At the rev-vdW-DF2 level, CH₃CH₂OH(ads) → CH₃CHOH(ads) + H(ads) on Mo(110) at a Br precoverage of 5.3 nm⁻² (supercell area of 1.12 nm²) (remark: this method missed its lab check on clean surfaces' barriers; the layer rearranges into a higher form than its reference, and a lower one may exist; the barrier may be too high, as the path starts above the reactants' lowest state) shows an energy barrier for the surface reaction from the adsorbed initial state of 0.90 eV and an ETS − E(separately adsorbed products) of 0.82 eV.
According to r2SCAN with HSE06 band edges, a Ba_{C} center in 4H-carborundum (P6₃mc) (site 2b, first coordination shell 4 × Si, average site–Si distance 1.88 Å) (remark: the host's gap may be too narrow) has an ε(0/1−) − Ev of 2.45 eV, an Ec − ε(0/1−) of 0.69 eV, an ε(1−/2−) − Ev of 2.73 eV and an Ec − ε(1−/2−) of 0.41 eV.
According to HSE06, oxygen vacancy in amorphous Ga–Zn–O (Ga:Zn = 1:2) (remark: a learned potential made the glass; not checked against measurements) has a sample-to-sample σ of the long-range Em referenced to the deepest site, q = +2 of 0.25 eV.
According to harmonic transition-state theory on optB88-vdW//rev-vdW-DF2, the reaction NO* → N* + O* on Co(0001) (remark: the same calculation in rev-vdW-DF2 missed its lab check on barriers) has a log10 of the forward rate constant in s⁻¹ at 200 °C of 3.1, a log10 of the forward rate constant in s⁻¹ at 300 °C of 4.8, a log10 of the forward rate constant in s⁻¹ at 400 °C of 6.0 and a log10 kb (s⁻¹ per site, unit coverages) at 300 °C of -9.2.
At the HSE06 on r2SCAN geometries level, an O atom (bonded to 1 In and 2 Ga; to 2 In and 2 Ga without the defect; 2.45 Å from the defect) at interstitial H (charge -1; as a hydroxyl; nearest metals Zn at 2.4 Å, Ga at 2.4 Å, Ga at 2.8 Å, Ga at 3.4 Å and Ga at 3.6 Å) in amorphous InGaZnO4 (cooled at 270 K/ps) (remark: such values missed their lab check; a learned potential made the glass; metals trap two of the electrons, and in HSE06 such forms are almost never as stable as charge +1; includes a lasting rearrangement of the glass) shows a C_Q(¹⁷O) of 4.04 MHz.
At the r2SCAN+rVV10 level, layered hexagonal (held flat) Ga0.75Sc0.25N with B on 16.7% of the cation sites (stress-free, one quasi-random Ga28Sc12B8N48 cell) shows an average effective coordination number of Ga of 3.5, a d_mean(Ga), bond length of 1.935 Å, an average effective coordination number of B of 2.7, a d_mean(B), bond length of 1.468 Å, an average effective coordination number of Sc of 4.1 and a d_mean(Sc), bond length of 2.092 Å.
According to optB88-vdW//r2SCAN+rVV10, bis(cyclopentadienyl)dihydridomolybdenum adsorbed on a full inhibitor layer of (dimethylamino)trimethylsilane (bound by SiMe3(NMe2) + H* → SiC3H9* + C2H7N; 2.8 per nm²), less one molecule per cell, on amorphous SiO₂ with 4.1 OH per 100 Å² of surface (surface cell area 1.45 nm²) (remark: not checked against measurements; one patch of a glass that a learned potential made; the slab has a lower form) has an adsorption energy for molecular (undissociated) adsorption, negative if favorable of -0.93 eV.
At the HSE06+rVV10 on r2SCAN+rVV10 geometries level, single Cd atom on freestanding pristine monolayer 1T-SnS₂ (remark: not checked against measurements) shows a permeation barrier across the sheet, referenced to the landing site of 2.14 eV and a permeation barrier across the sheet, referenced to the lowest-energy site of 3.35 eV.
At the PBEsol on HSE06 geometries level, a V_{Ge} center in rutile germanium(IV) oxide (P4₂/mnm) (charge -2, spin 1, about Ci symmetry, nucleus: O with 3 Ge at 1.86 to 1.93 Å, 2.55 Å from the atom with the most spin, mean of 2 alike) shows an isotropic hyperfine interaction with the oxygen-17 nucleus of -1.35 MHz, an axial component of the ¹⁷O hyperfine tensor, (A∥ − A_iso)/2 of -3.02 MHz, an e²qQ/h for ¹⁷O of 7.02 MHz and a net unpaired spin inside the atomic Voronoi polyhedron of 0.040 electrons.
According to B3LYP-D4/C-PCM, the first transition state in the aqueous cleavage of the Sn-O bond of Sn(OH)3-OZn(OH)(H2O)2 (a cluster model of an oxide of In, Ga, Zn or Sn, such as IGZO or ITO) by HF with H3O⁺ (3 further explicit waters, etchant at 1 mol/L, its parts already together, a path on which the metal first binds the new group; at this point: Sn-F forms) has a Sn–O distance to the leaving group of 2.023 Å, an imag. freq. (abs. value) of 100 cm-1, a length of the partially formed Sn-F bond of 2.921 Å and a ∠(forming bond, bond to LG) of 75 degrees.
According to RPBE//rev-vdW-DF2, the reaction SiH2Br* → SiHBr* + H* on Si-terminated ZrSi2(021) (axes c < a < b) has an energy barrier for the surface reaction from the adsorbed initial state of 0.57 eV.
According to PBE0-D3(BJ)//ωB97X-D3(BJ), the gas-phase dissociative ionization e⁻ + TiHCl2 → TiCl2 + H⁺ + 2 e⁻ (remark: not checked against measurements) has a thermodynamic threshold energy at 0 K of 15.97 eV.
At the r²SCAN level, B substituting for Si at the Σ9 (221)[1-10] symmetric tilt grain boundary in fluorite CoSi2 (replacing Si at the most compressed boundary site, coverage of one solute atom per 1.27 nm²) (remark: not checked against measurements) shows an impurity segregation energy with respect to a substitutional lattice site in bulk CoSi₂ (negative if bound) of -1.06 eV.
According to r2SCAN+rVV10, Ga-doped tetragonal (P42/nmc) Hf₀.₅Zr₀.₅O₂ with Ga on 6.25% of cation sites and compensating vacancies on 1.56% of O sites (Hf₁₅Zr₁₅Ga₂O₆₃ SQS supercell, one configuration, matched to the polar phase's (111) plane at -3% biaxial strain, own lowest-energy orientation) (remark: not checked against measurements; the tetragonal cell is distorted, and is tetragonal only on average) has a minimum pseudocubic lattice parameter of 5.070 Å, a median of the three pseudocubic lattice parameters of 5.081 Å and a length of the longest pseudocubic cell edge of 5.258 Å.
At the scalar-relativistic ωB97M-V level, the Cl–Se pair (neutral atoms, isolated) (lowest-energy spin-unrestricted solution found) (remark: unlike r2SCAN's) shows a Nα − Nβ at R = 0.3 Å of 1, a Nα − Nβ at R = 0.35 Å of 1 and a Nα − Nβ at R = 0.8 Å of 1.
At the r²SCAN level, the F_O defect in a-Ga-Zn-O (Ga/Zn = 1/5) (charge: +1, species: fluoride, F neighbors: Zn 1.92 Å, Zn 1.97 Å) (remark: a learned potential made the glass) shows a highest harmonic frequency from a partial Hessian of the defect atoms only of 442 cm-1 and a Bader effective charge of that F of -0.79 e.